When F_i-Ti_Hf in m-hafnia (in its lowest form at each charge) is calculated with DD-r²SCAN (remark: not checked against measurements), the minimum principal component of the elastic dipole tensor, charge state -1, Fermi level at the valence band maximum (positive for expansion) is -6.6 eV, the elastic dipole P_mid (intermediate eigenvalue, positive for outward expansion of the crystal), charge -1, EF = VBM is -3.7 eV and the largest principal value of the elastic dipole tensor in charge state -1 with the Fermi level at the VBM (positive for lattice expansion) is 0.8 eV.

When Vac_C-P_C in 4H-silicon carbide (in its lowest form at each charge) is calculated with DD-r²SCAN (remark: not checked against measurements), the minimum principal component of the elastic dipole tensor, charge state -1, Fermi level at the valence band maximum (positive for expansion) is -4.2 eV, the elastic dipole P_mid (intermediate eigenvalue, positive for outward expansion of the crystal), charge -1, EF = VBM is 20.6 eV and the largest principal value of the elastic dipole tensor in charge state -1 with the Fermi level at the VBM (positive for lattice expansion) is 31.0 eV.

We ran DD-r²SCAN on a Mg_Ga center in monoclinic gallium(III) oxide (in its lowest form at each charge) (remark: the supercell may bias an open shell's anisotropy; not checked against measurements) and found that its lowest eigenvalue of the elastic dipole tensor in charge state 0 (positive for lattice expansion) is 3.3 eV, its middle principal value of the elastic dipole tensor Pij at q = 0 (positive = expands the crystal) is 5.4 eV and its highest principal component of the elastic dipole tensor, P_max (charge state 0, positive for expansion of the host) is 6.5 eV.

We ran HSE06 hybrid DFT on a F_i center in rutile tin dioxide (in the lowest form on its migration path) (remark: not checked against measurements) and found that its minimum principal component of the elastic dipole tensor, charge state -1, Fermi level at the valence band maximum (positive for expansion) is 1.1 eV, its elastic dipole P_mid (intermediate eigenvalue, positive for outward expansion of the crystal), charge -1, EF = VBM is 2.9 eV and its largest principal value of the elastic dipole tensor in charge state -1 with the Fermi level at the VBM (positive for lattice expansion) is 5.3 eV.

We ran HSE06 hybrid DFT on N_i-O_N in wurtzite aluminum nitride (space group P6_3mc) (in its lowest form at each charge) (remark: not checked against measurements) and found that its lowest eigenvalue of the elastic dipole tensor in charge state 0 (positive for lattice expansion) is 7.2 eV, its middle principal value of the elastic dipole tensor Pij at q = 0 (positive = expands the crystal) is 11.7 eV and its highest principal component of the elastic dipole tensor, P_max (charge state 0, positive for expansion of the host) is 17.0 eV.

When an Ag_i center in monoclinic zirconium dioxide (in the lowest form on its migration path) is calculated with HSE06 hybrid DFT (remark: a rival form or path lies close; not checked against measurements), the minimum principal component of the elastic dipole tensor, charge state +1, Fermi level at the valence band maximum (positive for expansion) is 8.4 eV, the elastic dipole P_mid (intermediate eigenvalue, positive for outward expansion of the crystal), charge +1, EF = VBM is 15.2 eV and the largest principal value of the elastic dipole tensor in charge state +1 with the Fermi level at the VBM (positive for lattice expansion) is 18.7 eV.

We ran DD-r²SCAN on Zn_Ga-Si_Ga in IGZO (space group P2/m) (with its cations ordered, in its lowest form at each charge) (remark: not checked against measurements) and found that its lowest eigenvalue of the elastic dipole tensor in charge state 0 (positive for lattice expansion) is -2.9 eV, its middle principal value of the elastic dipole tensor Pij at q = 0 (positive = expands the crystal) is -2.1 eV and its highest principal component of the elastic dipole tensor, P_max (charge state 0, positive for expansion of the host) is 3.2 eV.

We ran HSE06 hybrid DFT on an As_i center in theta-aluminum oxide (in the lowest form on its migration path) (remark: a rival form or path lies close; not checked against measurements) and found that its minimum principal component of the elastic dipole tensor, charge state -1, Fermi level at the valence band maximum (positive for expansion) is 30.0 eV, its elastic dipole P_mid (intermediate eigenvalue, positive for outward expansion of the crystal), charge -1, EF = VBM is 32.0 eV and its largest principal value of the elastic dipole tensor in charge state -1 with the Fermi level at the VBM (positive for lattice expansion) is 44.4 eV.

We ran HSEsol on a Fe_Zn center in wurtzite zinc oxide (in its lowest form at each charge) (remark: not checked against measurements) and found that its lowest eigenvalue of the elastic dipole tensor in charge state 0 (positive for lattice expansion) is 0.9 eV, its middle principal value of the elastic dipole tensor Pij at q = 0 (positive = expands the crystal) is 0.9 eV and its highest principal component of the elastic dipole tensor, P_max (charge state 0, positive for expansion of the host) is 2.1 eV.

When an As_N center in β-silicon nitride (space group P6_3/m) (in its lowest form at each charge) is calculated with HSE06 hybrid DFT (remark: not checked against measurements), the lowest eigenvalue of the elastic dipole tensor in charge state 0 (positive for lattice expansion) is 6.5 eV, the middle principal value of the elastic dipole tensor Pij at q = 0 (positive = expands the crystal) is 22.8 eV and the highest principal component of the elastic dipole tensor, P_max (charge state 0, positive for expansion of the host) is 31.1 eV.

When a Ru_In center in c-indium(III) oxide (in its lowest form at each charge) is calculated with HSE06 hybrid DFT (remark: the supercell may bias an open shell's anisotropy; not checked against measurements), the lowest eigenvalue of the elastic dipole tensor in charge state 0 (positive for lattice expansion) is -6.6 eV, the middle principal value of the elastic dipole tensor Pij at q = 0 (positive = expands the crystal) is -5.7 eV and the highest principal component of the elastic dipole tensor, P_max (charge state 0, positive for expansion of the host) is -5.7 eV.

When interstitial P in zinc-blende SiGe (space group F-43m) (an ordered alloy, in the lowest form on its migration path) is calculated with DFT (PBEsol) (remark: a rival form or path lies close; not checked against measurements), the minimum principal component of the elastic dipole tensor, charge state -1, Fermi level at the valence band maximum (positive for expansion) is 3.2 eV, the elastic dipole P_mid (intermediate eigenvalue, positive for outward expansion of the crystal), charge -1, EF = VBM is 7.2 eV and the largest principal value of the elastic dipole tensor in charge state -1 with the Fermi level at the VBM (positive for lattice expansion) is 14.3 eV.

We ran HSE06 hybrid DFT on Mg_C-B_C in carbon (space group Fd-3m) (in its lowest form at each charge) and found that its minimum principal component of the elastic dipole tensor, charge state -1, Fermi level at the valence band maximum (positive for expansion) is 23.5 eV, its elastic dipole P_mid (intermediate eigenvalue, positive for outward expansion of the crystal), charge -1, EF = VBM is 37.6 eV and its largest principal value of the elastic dipole tensor in charge state -1 with the Fermi level at the VBM (positive for lattice expansion) is 37.6 eV.

When Vac_Ti-Ge_Ti in C54 titanium disilicide (space group Fddd) (in the lowest form on its migration path) is calculated with RPBE (remark: a rival form or path lies close; not checked against measurements), the P_min, lowest principal value of the elastic dipole tensor Pij (P > 0 for expansion) is -7.0 eV, the median of the three elastic dipole tensor eigenvalues (positive when the crystal tends to expand) is 1.8 eV and the elastic dipole tensor, max. principal value (> 0 for expansion) is 8.6 eV.

We ran DD-r²SCAN on a Cr_La center in A-type lanthana (in its lowest form at each charge) (remark: the supercell may bias an open shell's anisotropy; not checked against measurements) and found that its minimum principal component of the elastic dipole tensor, charge state -1, Fermi level at the valence band maximum (positive for expansion) is -6.8 eV, its elastic dipole P_mid (intermediate eigenvalue, positive for outward expansion of the crystal), charge -1, EF = VBM is 1.4 eV and its largest principal value of the elastic dipole tensor in charge state -1 with the Fermi level at the VBM (positive for lattice expansion) is 2.2 eV.

When H_i-Vac_O in α-quartz germania (space group P3_121) (in its lowest form at each charge) is calculated with r2SCAN meta-GGA (remark: not checked against measurements), the minimum principal component of the elastic dipole tensor, charge state +1, Fermi level at the valence band maximum (positive for expansion) is -6.2 eV, the elastic dipole P_mid (intermediate eigenvalue, positive for outward expansion of the crystal), charge +1, EF = VBM is -2.4 eV and the largest principal value of the elastic dipole tensor in charge state +1 with the Fermi level at the VBM (positive for lattice expansion) is 1.7 eV.